Computed values

Formula	Symmetry	Functional	Average volume per atom [Å^3/atom]
ScHf2ZrC2N2	Pmma	DFT (r2SCAN)	12.1